Compound	System	Theory	Remark	Base-10 logarithm of the equilibrium fractional coverage of the intact adsorbate at 400 °C, without reactions
a-SiO2 with an OH site density of 4.1 sites/nm²	WF6 adsorbed on a full inhibitor layer of (dimethylamino)trimethylsilane (bound by SiMe3(NMe2) + H* → SiC3H9* + C2H7N; 2.8 per nm²), A = 1.45 nm², P = 10 Pa	transition-state theory on HSE06-D3(BJ)//r²SCAN+rVV10	not checked against measurements; one patch of a glass that a learned potential made; the slab has a lower form; with estimated vibrations	-9.6